Computed values

r2SCAN run on Cu2HgGeTeSe3 (Cm, no. 8) finished: crystal density = 6.47 g/cc, decomposition energy ΔE_d (compound minus competing phases) = 28 meV atom⁻¹, cohesive energy = 3.00 eV atom⁻¹
r2SCAN+rVV10 run on Ba3Ca4Sn4 intermetallic (Immm, no. 71) finished: bulk elastic modulus = 32 GPa
r2SCAN+D4 run on hafnium bismuth telluride (Hf4Bi3Te) (Pmmn, no. 59) finished: enthalpy of formation = -0.41 eV atom⁻¹
r2SCAN run on DyRhSb (Pnma), (210) surface finished: vacuum work function = 3.74 eV
the study of adsorption in HSE06 (starting from r2SCAN's structures) run on SnGeO4(110) surface (I4_1md, no. 109) (remark: at this coverage) finished: E_ad of H using HSE06 = -0.20 eV
r2SCAN run on Ca2BeN2 (I4/mmm), neutral Be vacancy finished: change in total cell magnetization due to one vacancy = 0.00 Bohr magnetons
r2SCAN run on Cu15Zn4In intermetallic (P4/mmm, no. 123) finished: bulk elastic modulus = 144 GPa
r2SCAN+rVV10 run on scandium thallium phosphide (Sc2TlP) (P6_3/mmc, no. 194) finished: volume = 21.8 Å³/atom
r2SCAN run on Sr3Ag4Ga4 intermetallic (Immm, no. 71) finished: crystal density = 6.05 g/cc, decomposition energy ΔE_d (compound minus competing phases) = 54 meV atom⁻¹, cohesive energy = 2.93 eV atom⁻¹, electronic DOS g(E_F) = 0.48 per eV per atom
r2SCAN run on Zr2PdGa3 (Cm), (010) surface finished: vacuum work function = 4.39 eV
r2SCAN run on A-site-ordered perovskite CaCu3Mn4O12(110) surface finished: surface energy σ = 1.41 J m-2
r2SCAN run on strontium copper oxide (SrCuO2) (Cmcm, no. 63) finished: volume = 14.2 Å³/atom